Relaxed structures from a DFT study of these cases, among others:
- the reaction HF(g) → HF(surface, split or whole) on a rearranged form of fluorinated monoclinic ZrO2(-111), with F, after adsorbing 0.8 HF per nm²
- the removal of one surface atom as ZrF4(g) on a rearranged form of fluorinated monoclinic ZrO2(-111), with F, after adsorbing 0.8 HF per nm²
- the reaction HF(g) → HF(surface, split or whole) on a rearranged form of fluorinated monoclinic ZrO2(-111), with F, after adsorbing 1.5 HF per nm²
- the removal of one surface atom as ZrF4(g) on a rearranged form of fluorinated monoclinic ZrO2(-111), with F, after adsorbing 1.5 HF per nm²
- the removal of one surface atom as H2O(g) on a rearranged form of fluorinated monoclinic ZrO2(-111), with F, after adsorbing 1.5 HF per nm²
- the reaction HF(g) → HF(surface, split or whole) on a rearranged form of fluorinated monoclinic ZrO2(-111), with F, after adsorbing 3.0 HF per nm²
- the removal of one surface atom as ZrF4(g) on a rearranged form of fluorinated monoclinic ZrO2(-111), with F, after adsorbing 3.0 HF per nm²
- the removal of one surface atom as H2O(g) on a rearranged form of fluorinated monoclinic ZrO2(-111), with F, after adsorbing 3.0 HF per nm²

They can include metastable forms and reference structures, such as a clean host or a free molecule. Learned potentials proposed many of the starting structures, and made any amorphous part.

The surface at one coverage (F54H6O48Zr36), relaxed in r2SCAN+rVV10 with the first 48 atoms held:
144
Lattice="11.9703 0 0 -4.9808 11.1149 0 0 0 30" pbc="T T F"
F 9.416 1.998 2.005
F 3.769 5.708 2.004
F -1.879 9.416 2
F 6.556 1.361 2.582
F 0.907 5.067 2.582
F 7.224 8.771 2.582
F 2.499 2.951 2.812
F 8.819 6.657 2.812
F 3.168 10.36 2.813
F -0.054 2.424 2.918
F 6.268 6.127 2.92
F 0.618 9.832 2.919
F 1.662 0.015 3.116
F 7.983 3.722 3.116
F 2.332 7.427 3.116
F 10.669 0.321 3.457
F 5.018 4.027 3.457
F -0.633 7.733 3.457
Zr 9.733 2.516 3.792
Zr 4.082 6.221 3.793
Zr -1.568 9.925 3.79
O 4.276 0.652 3.855
O -1.375 4.358 3.854
O 4.945 8.062 3.856
Zr 6.382 0.217 4.083
Zr 0.73 3.923 4.081
Zr 7.05 7.628 4.082
Zr 3.832 2.529 4.253
Zr -1.818 6.235 4.253
Zr 4.502 9.94 4.253
F 8.421 0.907 4.529
F 2.77 4.612 4.528
F -2.88 8.319 4.529
Zr 0.496 0.382 4.725
Zr 6.815 4.087 4.724
Zr 1.165 7.793 4.724
F 1.828 2.098 4.913
F 8.149 5.802 4.914
F 2.499 9.507 4.915
O 5.924 2.207 4.965
O 0.273 5.912 4.964
O 6.593 9.617 4.966
O -0.662 2.122 5.224
O 5.658 5.827 5.225
O 0.008 9.533 5.225
O 8.57 3.279 5.473
O 2.92 6.984 5.473
O -2.73 10.69 5.473
O 3.851 2.951 6.207
O -1.805 6.649 6.205
O 4.509 10.355 6.215
O 1.022 3.93 6.541
O 7.331 7.628 6.543
O 6.669 0.202 6.561
O 0.233 0.311 6.818
O 6.539 4.002 6.821
O 0.9 7.718 6.817
Zr 5.579 1.988 7.094
Zr -0.084 5.7 7.086
Zr 6.215 9.417 7.082
O 4.249 0.436 7.25
O -1.404 4.146 7.247
O 4.916 7.858 7.269
Zr -0.294 2.35 7.354
Zr 6.039 6.047 7.364
Zr 0.39 9.745 7.389
Zr 8.601 3.55 7.522
Zr 2.958 7.291 7.524
Zr -2.673 10.978 7.493
O 9.743 1.726 7.635
O 4.092 5.446 7.619
O -1.572 9.138 7.64
Zr 2.794 3.894 7.804
Zr -2.887 7.56 7.804
Zr 8.411 0.169 7.872
O 1.803 1.896 8.079
O 8.085 5.569 8.113
O 2.459 9.297 8.15
O 7.316 2.002 8.318
O 1.683 5.72 8.308
O -3.981 9.437 8.3
O -1.22 6.508 8.649
O 4.452 2.797 8.666
O 5.144 10.244 8.674
O -0.187 2.852 9.42
O 6.063 6.514 9.431
H -0.812 6.886 9.439
O 0.428 10.266 9.433
H 4.88 3.154 9.457
H 5.558 10.626 9.46
O 9.041 3.665 9.653
O 3.39 7.35 9.698
F 0.865 7.697 9.701
O -2.288 11.097 9.687
O 8.566 7.518 9.834
O 7.964 0.1 9.925
F 0.226 0.273 9.898
O 2.355 3.853 9.885
F 6.5 3.909 9.936
Zr 1.617 1.899 10.153
Zr 7.874 5.509 10.259
Zr 2.184 9.273 10.295
Zr -3.592 9.479 10.435
Zr 2.052 5.861 10.528
F 0.081 5.295 10.553
F 6.369 9.003 10.646
F 5.703 1.515 10.699
Zr 7.721 2.091 10.668
Zr -1.28 3.707 10.907
Zr 5.081 7.366 10.965
Zr -0.623 11.054 10.987
O -1.604 9.187 11.149
F -2.248 5.602 11.194
F 3.358 1.794 11.282
O 9.794 1.899 11.363
F 3.971 9.15 11.371
O 3.973 5.708 11.538
F 0.586 2.608 11.826
F 7.966 3.929 11.823
F 6.724 6.244 11.806
F 1.941 7.573 11.781
H -1.465 8.541 11.851
F 1.024 10.066 11.859
F 1.447 0.052 11.952
H 9.85 1.387 12.179
H 4.031 5.175 12.34
F -3.828 8.546 12.295
F 7.505 1.359 12.427
F 1.651 4.933 12.404
F -0.886 4.13 12.905
F 5.554 7.94 13.063
F -1.274 11.024 13.095
F 2.518 2.185 13.667
Zr 0.97 3.653 13.951
F 7.004 10.357 13.977
Zr 1.865 0.239 14.092
Zr 7.248 8.237 14.209
F 0.318 1.667 14.322
F 8.116 6.565 14.333
F -2.901 9.287 14.567
F 2.426 4.525 14.806
F -0.12 4.102 15.416
F 2.371 0.517 15.878
F 6.423 8.355 15.9

The surface at one coverage (F54H6O48Zr36), relaxed in r2SCAN+rVV10 with the first 48 atoms held:
144
Lattice="11.9703 0 0 -4.9808 11.1149 0 0 0 30" pbc="T T F"
F 9.416 1.998 2.005
F 3.769 5.708 2.004
F -1.879 9.416 2
F 6.556 1.361 2.582
F 0.907 5.067 2.582
F 7.224 8.771 2.582
F 2.499 2.951 2.812
F 8.819 6.657 2.812
F 3.168 10.36 2.813
F -0.054 2.424 2.918
F 6.268 6.127 2.92
F 0.618 9.832 2.919
F 1.662 0.015 3.116
F 7.983 3.722 3.116
F 2.332 7.427 3.116
F 10.669 0.321 3.457
F 5.018 4.027 3.457
F -0.633 7.733 3.457
Zr 9.733 2.516 3.792
Zr 4.082 6.221 3.793
Zr -1.568 9.925 3.79
O 4.276 0.652 3.855
O -1.375 4.358 3.854
O 4.945 8.062 3.856
Zr 6.382 0.217 4.083
Zr 0.73 3.923 4.081
Zr 7.05 7.628 4.082
Zr 3.832 2.529 4.253
Zr -1.818 6.235 4.253
Zr 4.502 9.94 4.253
F 8.421 0.907 4.529
F 2.77 4.612 4.528
F -2.88 8.319 4.529
Zr 0.496 0.382 4.725
Zr 6.815 4.087 4.724
Zr 1.165 7.793 4.724
F 1.828 2.098 4.913
F 8.149 5.802 4.914
F 2.499 9.507 4.915
O 5.924 2.207 4.965
O 0.273 5.912 4.964
O 6.593 9.617 4.966
O -0.662 2.122 5.224
O 5.658 5.827 5.225
O 0.008 9.533 5.225
O 8.57 3.279 5.473
O 2.92 6.984 5.473
O -2.73 10.69 5.473
O 3.834 2.936 6.21
O -1.815 6.627 6.218
O 4.523 10.337 6.218
O 6.66 0.213 6.543
O 1.003 3.912 6.545
O 7.351 7.641 6.576
O 0.237 0.298 6.828
O 6.543 4.003 6.819
O 0.887 7.708 6.824
Zr 5.546 1.996 7.084
Zr -0.08 5.701 7.101
Zr 6.247 9.41 7.116
O 4.249 0.441 7.29
O -1.397 4.143 7.339
O 4.931 7.857 7.298
Zr -0.294 2.333 7.368
Zr 6.024 6.05 7.374
Zr 0.384 9.751 7.389
Zr 8.614 3.546 7.5
Zr 2.949 7.256 7.51
Zr -2.682 10.97 7.528
O 9.703 1.731 7.56
O 4.075 5.428 7.579
O -1.585 9.143 7.585
Zr 8.42 0.148 7.8
Zr 2.768 3.886 7.823
Zr -2.86 7.578 7.827
O 1.779 1.886 8.117
O 8.101 5.562 8.096
O 2.448 9.267 8.105
O 7.302 2.009 8.307
O 1.66 5.706 8.312
O -3.972 9.448 8.396
O 4.458 2.848 8.655
O -1.158 6.578 8.663
O 5.206 10.354 8.655
O -0.279 2.616 9.444
O 6.042 6.407 9.448
O 0.413 10.135 9.437
H 4.839 3.183 9.478
H -0.802 6.878 9.511
O 3.352 7.365 9.609
H 5.336 10.311 9.61
O 8.954 3.615 9.706
O -2.318 11.109 9.696
O 7.874 0.072 9.809
O 2.333 3.8 9.901
O 8.599 7.431 9.863
F 6.483 3.858 10.008
Zr 1.592 1.903 10.222
Zr 7.865 5.524 10.171
F 0.872 7.512 10.168
Zr 2.233 9.209 10.246
Zr 7.624 2.01 10.455
F 0.045 5.053 10.547
F 6.446 8.787 10.523
F 5.597 1.411 10.602
Zr -3.503 9.388 10.606
F 0.382 0.113 10.708
Zr 2.057 5.772 10.653
F -1.459 8.912 10.733
Zr -1.319 3.535 10.993
Zr 4.951 7.362 10.955
F 4.201 9.396 10.999
Zr -0.683 10.918 11.052
O 9.625 1.705 11.152
F 4.133 5.457 11.191
F -2.313 5.401 11.257
F 3.254 1.696 11.443
H 9.807 0.986 11.767
F 0.415 2.617 11.833
O 2.791 7.573 11.845
F 0.985 9.758 11.817
F 6.809 6.197 11.862
F 7.744 3.587 12.039
F -2.445 10.491 12.148
F 7.385 0.983 12.255
F 1.7 5.213 12.442
F 8.011 8.472 12.429
H 2.626 7.663 12.792
F 5.402 7.816 12.918
F 4.916 0.426 13.104
F 10.088 3.544 13.062
F 8.787 5.761 13.64
Zr 7.228 7.224 14.004
Zr 8.23 3.811 14.138
Zr 6.639 0.648 14.21
F 6.372 2.77 14.175
F 2.512 10.06 14.181
F 8.473 1.681 14.453
O 6.705 5.232 14.55
H 5.871 4.998 14.97
F -3.357 8.065 14.974
F 6.015 7.678 15.389
F 8.971 3.934 15.862
F 5.91 0.636 15.953

The surface at one coverage (F56H8O48Zr36), relaxed in r2SCAN+rVV10 with the first 48 atoms held:
148
Lattice="11.9703 0 0 -4.9808 11.1149 0 0 0 30" pbc="T T F"
F 9.416 1.998 2.005
F 3.769 5.708 2.004
F -1.879 9.416 2
F 6.556 1.361 2.582
F 0.907 5.067 2.582
F 7.224 8.771 2.582
F 2.499 2.951 2.812
F 8.819 6.657 2.812
F 3.168 10.36 2.813
F -0.054 2.424 2.918
F 6.268 6.127 2.92
F 0.618 9.832 2.919
F 1.662 0.015 3.116
F 7.983 3.722 3.116
F 2.332 7.427 3.116
F 10.669 0.321 3.457
F 5.018 4.027 3.457
F -0.633 7.733 3.457
Zr 9.733 2.516 3.792
Zr 4.082 6.221 3.793
Zr -1.568 9.925 3.79
O 4.276 0.652 3.855
O -1.375 4.358 3.854
O 4.945 8.062 3.856
Zr 6.382 0.217 4.083
Zr 0.73 3.923 4.081
Zr 7.05 7.628 4.082
Zr 3.832 2.529 4.253
Zr -1.818 6.235 4.253
Zr 4.502 9.94 4.253
F 8.421 0.907 4.529
F 2.77 4.612 4.528
F -2.88 8.319 4.529
Zr 0.496 0.382 4.725
Zr 6.815 4.087 4.724
Zr 1.165 7.793 4.724
F 1.828 2.098 4.913
F 8.149 5.802 4.914
F 2.499 9.507 4.915
O 5.924 2.207 4.965
O 0.273 5.912 4.964
O 6.593 9.617 4.966
O -0.662 2.122 5.224
O 5.658 5.827 5.225
O 0.008 9.533 5.225
O 8.57 3.279 5.473
O 2.92 6.984 5.473
O -2.73 10.69 5.473
O 3.832 2.933 6.208
O -1.815 6.63 6.218
O 4.522 10.334 6.218
O 6.655 0.209 6.544
O 1.003 3.91 6.544
O 7.351 7.642 6.577
O 0.238 0.296 6.827
O 6.544 4.005 6.817
O 0.887 7.712 6.822
Zr 5.546 1.998 7.084
Zr -0.08 5.7 7.099
Zr 6.245 9.41 7.117
O 4.249 0.441 7.31
O -1.395 4.142 7.334
O 4.931 7.858 7.297
Zr -0.296 2.33 7.367
Zr 6.021 6.05 7.376
Zr 0.388 9.749 7.393
Zr 8.616 3.544 7.495
Zr 2.947 7.26 7.51
Zr -2.683 10.968 7.529
O 9.705 1.728 7.553
O 4.074 5.433 7.577
O -1.586 9.144 7.593
Zr 8.421 0.147 7.799
Zr 2.765 3.892 7.819
Zr -2.86 7.578 7.825
O 1.777 1.879 8.118
O 8.107 5.564 8.095
O 2.449 9.268 8.109
O 7.309 2.007 8.293
O 1.657 5.714 8.306
O -3.977 9.447 8.404
O 4.452 2.869 8.64
O -1.155 6.579 8.661
O 5.211 10.353 8.658
O -0.294 2.602 9.445
O 6.051 6.419 9.45
O 0.417 10.116 9.447
H 4.815 3.17 9.482
H -0.8 6.862 9.515
O 3.352 7.361 9.609
H 5.343 10.349 9.614
O 8.971 3.61 9.693
O -2.33 11.087 9.716
O 7.883 0.074 9.807
O 2.316 3.804 9.888
O 8.618 7.442 9.867
F 6.494 3.87 9.96
Zr 1.575 1.898 10.215
Zr 7.879 5.508 10.162
F 0.875 7.514 10.187
Zr 2.244 9.209 10.258
F 5.589 1.427 10.481
Zr 7.624 2.014 10.451
F 0.043 5.053 10.539
F 6.464 8.776 10.575
Zr -3.504 9.383 10.602
F 0.373 0.104 10.705
Zr 2.056 5.768 10.656
F -1.462 8.951 10.861
Zr -1.322 3.536 10.998
Zr 4.945 7.358 10.953
F 4.219 9.384 10.982
Zr -0.653 10.963 11.037
O 9.605 1.72 11.212
F -2.309 5.418 11.249
F 4.138 5.45 11.179
F 3.262 1.739 11.386
F 0.422 2.619 11.83
O 2.809 7.571 11.849
F 1.013 9.783 11.833
F 6.84 6.204 11.852
H 9.696 1.119 11.963
F 7.747 3.668 11.985
F 7.301 1.033 12.22
F -2.491 10.58 12.211
F 1.693 5.212 12.44
F 8.05 8.453 12.475
H 2.667 7.678 12.799
F 4.88 0.524 12.961
F 10.117 3.584 13.048
F 5.423 7.75 12.951
F 8.806 5.712 13.706
F 3.016 10.153 13.823
H -2.19 10.356 13.793
Zr 7.225 7.07 13.938
F 6.44 2.581 14.134
Zr 8.215 3.663 14.103
Zr 6.718 0.411 14.205
F 8.698 1.699 14.199
F 6.606 5.1 14.267
O -1.961 10.084 14.715
H -0.924 10.038 14.806
F 0.455 10.089 14.849
F -3.33 8.015 14.942
H -2.428 9.209 14.889
F 6.152 7.446 15.433
F 8.708 4 15.884
F 6.94 0.814 16.04
